Calculated properties

Compound & Case & Functional & Remark & H dissociation energy to interstitial H 4.7 Å into a-InGaZnO₄, EF at the VBM of a-InGaZnO₄ [eV] & Binding energy versus interstitial H 4.7 Å into amorphous InGaZnO₄, positive if bound, EF at the center of the a-InGaZnO₄ band gap [eV] & Binding energy versus interstitial H 4.7 Å into amorphous InGaZnO₄, positive if bound, n-type limit with EF at the a-InGaZnO₄ CBM [eV] \\
\hline
Sn on Ga's site with added H near the interface of amorphous Al2O3 on amorphous InGaZnO4 & 0.6 Å into the amorphous InGaZnO4 from interface 1 & HSE & one site in one model; includes a wider rearrangement of the stack; not checked against measurements & -0.22 & -0.22 & -0.22 \\